Computed values

Within r²SCAN and HSE06, Ho2CuGe4O12 (P-1, No. 2) is found to have an electronic dielectric constant of 3.23, an ionic permittivity of 4.97, an index of refraction (n) of 1.80, an optical anisotropy Δn of 0.070, a reflectivity below the band gap of 0.081 and a clamped-ion polarisability of 25.3 Å³ per formula unit.
Within r2SCAN, Ru2TiSi (Fm-3m) is found to have an average linear CTE at 1000 K of 7.3 ×10⁻⁶ K⁻¹ and an average linear CTE at 1300 K of 7.3 ×10⁻⁶ K⁻¹.